FeCo₃Ge (Cmcm, No. 63) (at 2 GPa) was studied in GGA-PBEsol, where its volume equals 11.0 Å³/atom.

C₁₆H₁₂N₂O₈PtS₄ (P-1, No. 2) (at 8 GPa) was studied in r2SCAN+rVV10, where its mean electron mass equals 0.99 m_e.

Within GGA-PBEsol, PtS (P4₂/mmc, No. 131) is found to have a computed band gap of 0.52 eV. In the lab, PtS (P42/mmc) shows an optical gap of 0.8 eV (300 K, direct).

Within r²SCAN, Y₃RhZn₂ (P4/mmm, No. 123) is found to have a volume of 21.7 Å³/atom.

Cr3Ge (Fm-3m) was studied in DFT-LDA, where its density of states within about 0.2 eV of the Fermi level equals 1.033 states/eV per atom, its mean Fermi velocity equals 2.817 10⁵ m/s, its largest spin moment on one atom equals 0.000 μB and its spin polarisation near the Fermi level equals -61.04 %.

InAl₅P₆ (C222, No. 21) (-1.5% biaxial strain in the (001) plane) was studied in GGA-PBEsol, where its computed band gap equals 1.37 eV.

A15 Ti₃Ir (Pm-3n, No. 223) (+1% uniaxial strain along [001]) was studied in OFR2, where its computed band gap equals 0.00 eV. When unstrained Ti3Ir (A15, Pm-3n) is measured, the band gap is 0 eV (a metal, no gap).

CrAu₂ (I4/mmm, No. 139) was studied in r2SCAN+rVV10, where its density of states within about 0.4 eV of the Fermi level equals 0.508 states/eV per atom, its largest spin moment on one atom equals 3.767 μB and its orbital moment of the most magnetic element equals -0.040 μB.

Ti₃Mo₄ (I4/mmm, No. 139) (at 10 GPa) was studied in r2SCAN+SOC, where its density of states within about 0.2 eV of the Fermi level equals 0.975 states/eV per atom.

Within r2SCAN-L, ZrMoCN (P3m1, No. 156) is found to have a density of states within about 0.2 eV of the Fermi level of 0.416 states/eV per atom.

Within r²SCAN, Y₂Sc₂O (P4/mmm, No. 123) (at 8 GPa) is found to have a density of states within about 0.2 eV of the Fermi level of 0.936 states/eV per atom.

Within r²SCAN, WInO₄ (Cmmm, No. 65) (+2% uniaxial strain along [010], other dimensions held) (remark: doubtful) is found to have an energy relative to the unstrained cell of 4.498 meV/atom.

Within PET-OMat-S (machine-learned potential), ScAgCu₄ (F-43m, No. 216) is found to have a bulk modulus of 108 GPa.

Within r²SCAN, Sc₂RuPt (Fm-3m, No. 225) is found to have a volume of 16.9 Å³/atom.

C4H6N2S2Pb (Pmmn) was studied in r2SCAN+rVV10+SOC, where its computed band gap equals 3.18 eV.

Within r²SCAN, Fe2MnNi (Fm-3m) (on the lattice of Fe2MnPt) is found to have a net moment of 2.65 μB/atom.

Within evGW0@r2SCAN, CdSe (I-43m, No. 217) is found to have a computed smallest direct gap of 2.199 eV and a median energy of the optical transitions of 6.034 eV. As measured, CdSe (P63mc) has a band gap of 1.73 eV (bulk).

Y2ScGaO6 (R-3) was studied in GGA-PBEsol, where its onset of strong absorption (10 per μm) equals 5.106 eV, its reflectance at 589 nm equals 14.55 %, its refractive index at 589 nm equals 2.233, its extinction coefficient at 589 nm equals 0.000, its refractive index at 193 nm equals 2.889 and its extinction coefficient at 193 nm equals 1.234.

Al4PAsBiSb (Pm) was studied in r²SCAN, where its energy of formation equals -0.32 eV/atom.

Hf₆Ga₂Ge (P4/mmm, No. 123) was studied in GGA-PBEsol, where its volume equals 21.4 Å³/atom.

Within HSE, Zn₂HgS₂Te (I-4m2, No. 119) (at 3 GPa) is found to have a computed band gap of 1.45 eV.

Within MACE-MPA-0 (machine-learned potential), RuNi₆Ag₃ (P3m1, No. 156) is found to have a lowest optical phonon at the zone centre (negative if imaginary) of 25.81 cm⁻¹.

Within PBE0, PbHg₃SSe₃ (P3m1, No. 156) (-3% biaxial strain in the (0001) plane) (remark: doubtful) is found to have a computed smallest direct gap of 1.293 eV.

NiZrGeAs (P4/nmm) (at 4 GPa) was studied in GGA-PBEsol, where its net moment equals 0.05 μB/atom.